DFT results

1. Ca3N2 [P63/mmc, hexagonal]: HSE12 calculated E_g 1.88 eV; vs expt.: Ca3N2 (α, anti-bixbyite, Ia-3): band gap = 1.55 eV
2. C6H18BGaO [P21/c, monoclinic]: optB88-vdW (remark: doubtful: the cell isn't fully relaxed) electron band mass 0.88 m₀
3. Cd5Zn2Se3Te4 [R3m, rhombohedral]: DFT (LDA) (remark: doubtful: it includes the strain energy of another functional's geometry) E_form -0.35 eV atom⁻¹
4. Zr2CdAl [P4/mmm, tetragonal]: SOGGA (remark: without LO-TO splitting) highest optical phonon frequency at Γ 318 cm-1